Simulation summary

rSCAN predicts that CdPb2Te3 (P-3m1, trigonal) has an electron effective mass of 0.18 m_e.